{"compound": "hexagonal BeNaAs", "space_group": "No. 194", "system": "biaxially strained by -1% in the (10-10) plane", "method": "HSE12s", "calculated bandgap [eV]": 1.90}